| Formula | Symmetry | System | Theory | Remark | Result |
|---|---|---|---|---|---|
| monoclinic HfO2 | P21/c | C on O's site next to Sn on Hf's site, on the O site with 3 Hf neighbours at a mean 2.08 Å, net spin 2 μB at charge 0 and 1 μB at charge -1, in a metastable form at charge -1 | HISS | one charge is never the lowest (negative U); the spin is unsure; such values missed their lab check | vertical emission energy for recombination of a conduction band electron with the defect in charge state 0 1.59 eV; optical ionization energy (vertical) for electron detrapping from charge -1 3.84 eV |
| the aqueous cleavage of the Sc-N bond of Sc(OH)F(H2O)-NHSc(OH)2(H2O) (a cluster model of ScN) by OH⁻ | - | 3 further explicit waters, etchant at 1 mol/L, hydrolysis | ωB97M-V/SMD//B3LYP-D4 | this method missed its lab check; the metal has fewer neighbors than in many solids, so may react far more easily than its film; the metal may hold too few waters; ωB97M-V's barriers on metals are below measured ones; forms with a further bridge, which can be much lower, were left out | gas-phase electronic contribution to the activation free energy at 25 °C 75.3 kJ mol⁻¹; solvation part of ΔG_act (continuum model, T = 25 °C) -24.2 kJ mol⁻¹; zero-point vibrational energy (ZPVE) contribution to the Gibbs energy of activation at 25 °C -6.9 kJ mol⁻¹; ΔH_therm contribution to ΔG‡(25 °C) 0.8 kJ mol⁻¹; -TΔS term in the Gibbs free energy barrier at 25 °C -1.7 kJ mol⁻¹ |
| an O vacancy with added NH near the interface of nitrided SiO2 on the polar faces of 4H-SiC | - | 0.9 Å into the amorphous SiO2 from interface 1, the Si face, (0001), of 4H-SiC against nitrided SiO2 | TASK | one site in one model; the passivant doesn't stay bonded at the defect; includes a wider rearrangement of the stack; the same calculation in HSE06 missed its lab check | Fermi level above the 4H-SiC VBM at which charge states 0 and -2 have equal formation energy 2.55 eV |
| shorted FeCAP made of (111)-oriented Pca21 Hf0.5Zr0.5O2 and Ru(0001) electrodes | - | 6 cation planes thick, ordered alloy, hcp Ru strained to fit the film, abrupt single-domain model, polarization counted from cubic fluorite, with In in place of all the outermost cations and 1/2 O removed for each outermost cation at its top interface, polarized away from the top interface, at the interface that the polarization points toward | r²SCAN+rVV10 | not checked against measurements | density of atomic contacts across the interface between film-side O and electrode-side Ru 6.6 per nm²; shortest contact distance between film O and electrode Ru atoms 2.04 Å; mean contact distance d(O_film–Ru_electrode) 2.09 Å; density of atomic contacts across the interface between film-side Zr and electrode-side Ru 17.7 per nm²; shortest contact distance between film Zr and electrode Ru atoms 2.99 Å; mean contact distance d(Zr_film–Ru_electrode) 3.43 Å |
| Ru(chd)(CO)3 adsorbed on Ru(10-15) precovered with 1.2 chd per nm² | - | 1.69 nm² cell, chd: 1,3-cyclohexadiene | r²SCAN+rVV10//rev-vdW-DF2 | the same calculation in rev-vdW-DF2 missed its lab check on clean surfaces; an adsorbed state may be short-lived | ΔE_ads (negative for stable adsorption) -4.47 eV |
| α-cristobalite SiO2(101) with 4.9 single silanols per nm² | - | band of the Si-O stretch of OH bonded to Si (mixed with the motion of the slab's own bonds; 4 modes per cell) at the reacting site after the step B-O-H* + HfCl4 → B-O-HfCl3* + HCl (earlier: BCl3 binds at O-H and loses Cl as HCl, then H2O replaces the grafted group's Cl with OH, releasing HCl (twice)), 1.6 nm² cell | rev-vdW-DF2 | the product may have lower forms | average bond length for the stretching mode 1.635 Å |
| SiHI2 adsorbed on the Si-terminated Mo3Si(110) surface pre-covered by 14.8 F nm⁻² | - | cell cross-section 1.35 nm^2 | RPBE//rev-vdW-DF2 | the same calculation in rev-vdW-DF2 missed its lab check on clean surfaces; the surface itself rearranges; the layer rearranges into a higher form than its reference, and a lower one may exist; the layer has a lower arrangement that the search missed; may include a further rebuilding of the surface | E_f [HI(g)/SiH4(g)/H2(g) reference] 0.01 eV |
| reaction Cu(acac)2(g) + 2 Al(CH3)3(g) → Cu(s) + 2 Al(acac)(CH3)2(g) + 2 CH3(g) | - | acac: acetylacetonate | optB88-vdW//rev-vdW-DF2 | this method missed its lab check, putting depositions too far uphill | ΔE_rxn (electronic) -1.72 eV; reaction free energy ΔG(T = 200 °C, pi = 1 bar for each gas) -2.30 eV; reaction free energy ΔG(T = 300 °C, pi = 1 bar for each gas) -2.40 eV; reaction free energy ΔG(T = 400 °C, pi = 1 bar for each gas) -2.49 eV |
| reaction SiN(CH3)2* + H* → HN(CH3)2* + Si* on Si-terminated ZrSi2(021) (axes c < a < b) | - | - | rev-vdW-DF2 | this method missed its lab check; the saddle is only one stage's, and another may be higher; DFT didn't follow the whole path | activation energy relative to the separately adsorbed reactants 1.75 eV |
| ordered Hf0.5Zr0.5O2 | #7 | Ta–vacancy complex (Ta_Hf–V_O), polar orthorhombic phase, Hf and Zr in alternate (001) planes, charge +3, on the O site with 2 Hf at 2.13 to 2.25 Å and 2 Zr at 2.13 to 2.26 Å, atom: Ta with 6 O at 1.90 to 2.18 Å, part of the defect | PBEsol ΔSCF on r²SCAN geometries | such values missed their lab check, which had only other elements; the frozen core may make Ta's shifts 10 to 20% too large | Ta 4f core-level shift with respect to Ta_Hf in the +1 charge state -0.05 eV |
| beta-silicon nitride | - | C–Ge complex (C_Si–Ge_Si), spin magnetic moments of 0 and 1 μB in charge states -2 and -3, respectively, metastable in charge state -2 | HISS | one charge is never the lowest (negative U); one vibration describes it poorly; the carrier changes its orbital on the way; such barriers missed their lab check, and real ones can be far lower | classical barrier to electron trapping by the defect in charge state -2, from configuration-coordinate curves 0.97 eV |
| beta-Ga2O3 | C2/m | Hf on Ga's site next to a vacancy of O, on the Ga site with 6 O neighbours at a mean 2.00 Å and the O site with 3 Ga neighbours at a mean 1.87 Å, net spin 1 μB at charge +2 and 0 μB at charge +1, in a metastable form at charge +2 | HSE | one charge is never the lowest (negative U); the pair isn't bound at some charges; from an extrapolated curve; such barriers missed their lab check, and real ones can be far lower | classical barrier to electron trapping by the defect in charge state +2, from configuration-coordinate curves 0.28 eV |
| bare (110) face of RuAl | - | F atom (in FS; bonded to S) of reacted SF4 (split into FS (on Ru), F (on Al) and 2 × F (on Al and Ru)), adsorbed at an areal density of 1.00/nm² | RPBE ΔSCF on r²SCAN+rVV10 geometries | not checked against measurements; other products may be lower | ΔEB(F 1s) + Φ(adsorbate-free surface), relative to the average over 4 F bonded to S in gaseous SF4 -5.53 eV |
| surface reaction SiFCH3(ads) → SiCH3(ads) + F(ads) on C49-TiSi2(021) with Si termination (lattice parameters a < c < b) | - | - | RPBE//rev-vdW-DF2 | - | intrinsic activation energy of the surface step, from the adsorbed reactant 0.63 eV |
| Ar in bcc Mo at the Σ = 3 symmetric tilt boundary, GB plane (111), rotation axis [1-10] | - | Mo substitutional site, 1.3 Å off the boundary plane, 1 solute/0.69 nm² | r²SCAN | this method missed its lab check | segregation energy relative to a substitutional site in bulk Mo (negative = favorable segregation) -1.91 eV |
| 4H-silicon carbide | - | C–Ga complex (C_Si–Ga_Si), 4H polytype, charge 0, Cs symmetry, local vibrational mode: the 3rd highest of 3, mostly of atoms other than the defect's C, in a phonon gap | RPBE at r²SCAN's lattice | its lab check passed, but had no case like this | harmonic wavenumber ν̃ 684 cm-1 |
| clean rutile TiO2 (110) surface | - | ordered monolayer of the phosphonic acid C11H26NO3P (R-PO(OH)2 → RPO3H* + H*, R = 11-aminoundecyl, H* on a surface anion), molecules packed at 5.23 per nm², 2 to a cell | BEEF-vdW on rev-vdW-DF2 geometries | this kind of calculation missed its lab check; sensitive to the slab's thickness; such changes were mostly too negative; not every molecule is bonded to the surface; protons moved, so the layer isn't quite the equation's product | WF shift vs. uncoated substrate (flat-band vacuum-level step) -1.10 eV |
| reaction Ni(EtCp)2* → Ni(EtCp)* + (EtCp)* on Ni/Si-terminated NiSi(111) precovered with 2.6 Si per nm² | - | cell cross-section 1.54 nm^2 | optB88-vdW//rev-vdW-DF2 | the same calculation in rev-vdW-DF2 missed its lab check on clean surfaces' barriers; DFT didn't follow the whole path; the clean surface's value is doubtful | ETS(covered) − ETS(clean), both relative to the gas phase 0.85 eV |
| gaseous Zr(NEtMe)4 | - | name: tetrakis(ethylmethylamido)zirconium (TEMAZ) | G0W0@ωB97X-D3(BJ)//ωB97X-D3(BJ) | not checked against measurements | negative of the energy of occupied level 1 relative to vacuum, counted from the highest, degenerate levels grouped 7.6 eV; negative of the energy of occupied level 2 relative to vacuum, counted from the highest, degenerate levels grouped 8.2 eV; negative of the energy of occupied level 3 relative to vacuum, counted from the highest, degenerate levels grouped 10.5 eV; negative of the energy of occupied level 4 relative to vacuum, counted from the highest, degenerate levels grouped 10.8 eV; negative of the energy of occupied level 5 relative to vacuum, counted from the highest, degenerate levels grouped 12.2 eV; negative of the energy of occupied level 6 relative to vacuum, counted from the highest, degenerate levels grouped 12.2 eV |
| added Mo atom in a-Ga2O3 | - | charge state +4, EF at midgap, averaged over the lowest-energy site of each cell | PBEsol on r²SCAN geometries | not checked against measurements; a learned potential made the glass; charge or spin leaves the guest in some cells; this method may prefer other sites | solution energy with bulk molybdenum as the reference state -3.19 eV; E_sol (ref. free Mo atom) -10.31 eV |
| non-crystalline Ga-Zn oxide of metal composition Ga:Zn = 2:1 | - | O vacancy holding one H (charge 0; as H on metal; the missing O was bonded to 2 Ga and 2 Zn; nearest metals Ga at 1.8 Å, Ga at 2.0 Å, Zn at 2.1 Å, Zn at 2.7 Å and Zn at 2.8 Å) | r²SCAN | not checked against measurements; a learned potential made the glass; this form is never the stable one in HSE06 | standard deviation of the complete electron paramagnetic resonance line shape from hyperfine coupling to indium, gallium and hydrogen nuclei 119.0 mT; residual In, Ga and H hyperfine-induced ESR width without the dominant nucleus (SD of the full spectrum about its centre) 10.7 mT; unpaired-spin participation ratio relative to the cell size (about 170 atoms) 0.029 |
| trigonal lithium niobate | - | Ru in an interstitial position (Ru_i) | HSE | a lower state may be missing; less sure for a partly filled d or f shell; the host's gap is unsure; the guest may have taken a host atom's site; this method missed its lab check | (+/2+) level's depth below the conduction band minimum 0.78 eV; donor ionization energy (0/+) 0.51 eV |
| fragmentation of Co(CH3N(CH3)CH2CHN(CH3)CH3)Cl2 into CoCl2 and CH3N(CH3)CH2CHN(CH3)CH3 (all adsorbed) on the silicon-terminated (111) facet of CoSi2 | - | - | harmonic transition-state theory on r²SCAN+rVV10//rev-vdW-DF2 | the same calculation in rev-vdW-DF2 missed its lab check on barriers; a bond is so stretched that an adsorbate may be little more than its pieces | log10(k1/s⁻¹), forward step, T = 200 °C 10.9; log10(k1/s⁻¹), forward step, T = 300 °C 11.5; log10(k1/s⁻¹), forward step, T = 400 °C 11.9 |
| amorphous In-Ga-Zn oxide (In:Ga:Zn = 2:3:1) | - | O atom (bonded to 1 In and 2 Ga; to 3 Ga without the defect; 3.59 Å from the defect) at interstitial H (charge -1; as H on metal; nearest metals Ga at 1.5 Å, Ga at 2.4 Å, Ga at 2.8 Å, Ga at 3.1 Å and Ga at 3.3 Å) | r²SCAN | such values missed their lab check; a learned potential made the glass; usually not the lowest form at this charge; includes a lasting rearrangement of the glass | ¹⁷O NMR quadrupolar coupling parameter C_Q 6.05 MHz; quadrupole asymmetry parameter η 0.30 |